{"formula": "Y2Ru3Ir", "sg": "R-3m", "xc": "r2SCAN meta-GGA", "shear modulus [GPa]": 48, "Young's modulus E [GPa]": 133}
{"formula": "CaBi₂O₄", "sg": "I4/mmm", "xc": "r²SCAN+rVV10", "interlayer sliding barrier [meV Å⁻²]": 10.52}
{"formula": "Ti₃W₂O₁₂", "sg": "C2/m", "xc": "r²SCAN+U", "crystal density [g/cm3]": 5.43, "decomposition energy (negative if stable) [meV per atom]": 25}
{"formula": "LiMgInTeO₆", "sg": "R3", "case": "elements: metals", "xc": "r2SCAN meta-GGA", "minimum site-exchange energy of two unlike atoms [eV]": -0.04}
{"formula": "BaHf4N6", "sg": "P2/m", "xc": "r2SCAN meta-GGA", "average volume per atom [A^3/atom]": 15.1}
{"formula": "Ti₃Cd₂Al", "sg": "P4mm", "xc": "r2SCAN meta-GGA", "remark": "the magnetic order is undecided", "net magnetization [μB/atom]": 0.00}
{"formula": "TlNbB2O6", "sg": "Pna21", "xc": "r2SCAN meta-GGA", "crystal density [g/cm3]": 5.03, "decomposition energy (negative if stable) [meV per atom]": -4, "cohesive energy of the solid [eV per atom]": 6.27}
{"formula": "Cu₂GaAlSe₂S₂", "sg": "C2", "xc": "r2SCAN meta-GGA", "ΔH_f [eV per atom]": -0.74}
{"formula": "NiFeTh₃N₅", "sg": "C2/m", "case": "(310) facet", "xc": "r²SCAN+rVV10", "surface energy σ [J/m^2]": 1.94}
{"formula": "LiCu2B3S6", "sg": "I-42d", "xc": "r²SCAN+rVV10", "K_0 [GPa]": 110}
{"formula": "CsPr₃Ru₆Ir₂Si₆Sb₂", "sg": "P4̄m2", "xc": "r2SCAN meta-GGA", "average volume per atom [A^3/atom]": 20.1}
{"formula": "Ra2Ba2CuAsS3", "sg": "P63/mmc", "case": "(10-16) surface", "xc": "r2SCAN meta-GGA", "surface energy σ [J/m^2]": 0.65}